Calculated properties

LDA predicts that Al6Ni2FeMn3 (Cmmm) (remark: doubtful: it includes the strain energy of another functional's geometry) has a formation energy referenced to the P4/mmm phases of MnFeAl2 and MnNiAl2 of -5.214 meV/atom.